Computed values

Q: What does HSE06 ΔSCF on r2SCAN geometries give for an In atom (neighbours O at 1.99, 2.01, 2.08 and 2.13 Å; nearest metal Ga at 3.14 Å; 2.59 Å from the defect) at interstitial H (charge +1; as a hydroxyl; nearest metals Ga at 2.5 Å, In at 2.6 Å, In at 2.9 Å, In at 3.0 Å and In at 3.1 Å) in amorphous ternary oxide containing indium and gallium in a mole ratio of 3 to 1 (remark: not checked against measurements; a learned potential made the glass; without the cell's charged background, about 0.2 eV higher per unit of positive charge)?
A: The In 3d BE shift vs. mean In BE of the defect-free film is 0.79 eV.

Q: What does r2SCAN ΔSCF give for an In atom (with a share of the trapped electrons; neighbours O at 2.09, 2.15, 2.16 and 2.45 Å; nearest metal Ga at 2.54 Å; 2.69 Å from the defect) at an O vacancy holding one H (charge -1; as H on metal; the missing O was bonded to 3 In and 1 Ga; nearest metals Ga at 1.8 Å, In at 2.2 Å, In at 2.4 Å, In at 2.7 Å and Ga at 2.8 Å) in amorphous ternary oxide containing indium and gallium in a mole ratio of 1 to 2 (remark: not checked against measurements; a learned potential made the glass; metals trap two of the electrons, and in HSE06 such forms are almost never as stable as charge +1; includes a lasting rearrangement of the glass; without the cell's charged background, about 0.2 eV higher per unit of positive charge)?
A: The In 3d BE shift vs. mean In BE of the defect-free film is -0.70 eV.

Q: What does r2SCAN ΔSCF give for an In atom (with a share of the trapped electrons; neighbours O at 2.14, 2.24, 2.25 and 2.29 Å; nearest metal Ga at 2.77 Å; 2.11 Å from the defect) at an O vacancy holding one H (charge -1; as H on metal; the missing O was bonded to 1 In, 1 Ga and 2 Zn; nearest metals Ga at 1.7 Å, Zn at 1.9 Å, In at 2.1 Å, Zn at 2.2 Å and Zn at 3.4 Å) in a-InGaZnO4 cooled at a rate of 270 × 10¹² K/s (remark: not checked against measurements; a learned potential made the glass; metals trap two of the electrons, and in HSE06 such forms are almost never as stable as charge +1; without the cell's charged background, about 0.2 eV higher per unit of positive charge)?
A: The In 3d BE shift vs. mean In BE of the defect-free film is -0.09 eV.

Task: estimate the LAK ΔSCF on r2SCAN geometries result for an In atom (with a share of the trapped electrons; neighbours O at 2.11, 2.13, 2.13 and 2.23 Å; nearest metal In at 3.07 Å; 2.0 Å from the defect) at an O vacancy (charge 0; the missing O was bonded to 3 In; nearest metals In at 1.6 Å, In at 2.0 Å, In at 2.1 Å, Zn at 3.6 Å and Zn at 3.6 Å) in amorphous ternary oxide containing indium and zinc in a mole ratio of 2 to 1 (remark: not checked against measurements; a learned potential made the glass).
Answer: In 3d BE shift vs. mean In BE of the defect-free film -0.07 eV

Task: estimate the LAK ΔSCF on r2SCAN geometries result for an In atom (with a share of the trapped electrons; neighbours O at 2.19, 2.19, 2.20 and 2.23 Å; nearest metal In at 2.77 Å; 4.04 Å from the defect) at interstitial H (charge -1; as a hydroxyl; nearest metals Ga at 2.4 Å, In at 2.7 Å, In at 2.8 Å, Ga at 2.8 Å and In at 3.0 Å) in amorphous ternary oxide containing indium and gallium in a mole ratio of 2 to 1 (remark: not checked against measurements; a learned potential made the glass; it may ionize in a larger cell; metals trap two of the electrons, and in HSE06 such forms are almost never as stable as charge +1; without the cell's charged background, about 0.2 eV higher per unit of positive charge).
Answer: In 3d BE shift vs. mean In BE of the defect-free film -0.50 eV

Task: estimate the PBEsol ΔSCF on r2SCAN geometries result for N_P-S_P in indium phosphide (charge +1, atom: In with 1 N at 2.22 Å, 2 P at 2.56 Å and 1 S at 2.70 Å, 2.2 Å from the defect) (remark: such values missed their lab check, which had only other elements; one k-point can split like atoms by about 0.3 eV).
Answer: binding-energy shift of the In 3d photoemission peak from its position in the defect-free material 0.62 eV

Q: What does HSE06 ΔSCF on r2SCAN geometries give for an In atom (with a share of the trapped electrons; neighbours O at 2.08, 2.15, 2.24, 2.41 and 2.48 Å; nearest metal Ga at 2.58 Å; 1.77 Å from the defect) at an O vacancy with one H 4.2 Å away (charge -1; as H on metal; the missing O was bonded to 1 In and 3 Zn; the metals nearest to the vacant site are Ga at 1.5 Å, In at 1.8 Å, Zn at 2.5 Å, Zn at 2.6 Å and Zn at 3.3 Å) in amorphous In-Ga-Zn-O (In:Ga:Zn = 1:1:4) (remark: not checked against measurements; a learned potential made the glass; metals trap two of the electrons, and in HSE06 such forms are almost never as stable as charge +1; without the cell's charged background, about 0.2 eV higher per unit of positive charge)?
A: The In 3d BE shift vs. mean In BE of the defect-free film is -0.63 eV.